Calculated properties

Formula, Symmetry, Functional, Result
PbPdTe, P213, the learned potential PET-MAD (at r²SCAN's structures), ML-potential formation energy E_form -0.427 eV per atom; ML-potential energy difference with respect to the mixture or the alternative candidate 17 meV atom⁻¹; P_MLIP (DFT cell) 0.4 GPa
CsRuPt3P2, P4/nmm, the learned potential PET-MAD (at r²SCAN's structures), ML-potential formation energy E_form -0.533 eV per atom; energy above the convex hull of other compositions from a machine-learning potential 68 meV atom⁻¹; P_MLIP (DFT cell) 0.6 GPa